Simulation summary

Q: What does r²SCAN give for the (21-37) face of Nb₂W₃Mo₂ (R-3m)?
A: The surface energy is 3.32 J/m².

Task: estimate the r2SCAN+rVV10 result for BaSnO₂ (P2₁/c).
Answer: volume 19.4 Å³ per atom